Computed values

r2SCAN+rVV10 + harmonic transition-state theory on rescaled r2SCAN geometries and vibrations gives C migration by the interstitial mechanism in NiSi in Pnma (in the fastest direction, along [100], under 1 bar each of CH4 and H2, as if the solution stayed dilute and no compound formed) (remark: not checked against measurements; one hop wasn't confirmed by a DFT saddle, so a barrier may be higher; reaching this path from the most stable site may cost more) a log10 P (permeability in atoms/m/s, T = 100 °C) of -39.7, a log10 P (permeability in atoms/m/s, T = 400 °C) of -9.6 and a log10 P (permeability in atoms/m/s, T = 800 °C) of 4.6. r2SCAN + harmonic transition-state theory gives migration of the F interstitial in hexagonal HfB2 in P6/mmm (in the fastest direction, within the (001) plane, under 1 bar of F2, as if the solution stayed dilute and no compound formed) (remark: not checked against measurements) a log10 P (permeability in atoms/m/s, T = 100 °C) of -43.7, a log10 P (permeability in atoms/m/s, T = 400 °C) of -16.2 and a log10 P (permeability in atoms/m/s, T = 800 °C) of -3.4.